formula	space group	method	result
LiAcHf2N4	Cmcm, orthorhombic	r2SCAN shifted to the HSE06 gap	refractive index at 589 nm (along a) 3.55; refractive index at 589 nm (along b) 3.06; refractive index at 589 nm (along c) 2.91
RbKVSe2S	C2/m	r2SCAN+rVV10 shifted to the HSE06 gap	refractive index at 589 nm (along b) 2.10; refractive index at 589 nm (at 6° from a) 2.44; refractive index at 589 nm (nearly perpendicular to the ab plane) 2.71
Ba3U2VO9	P-3m1	r2SCAN+U shifted to the HSE06 gap	refractive index at 589 nm (across c) 2.62; refractive index at 589 nm (along c) 2.95
InGaAl2Cl8	P-3m1, trigonal	r2SCAN+rVV10 shifted to the HSE06 gap	refractive index at 589 nm (across c) 1.71; refractive index at 589 nm (along c) 1.77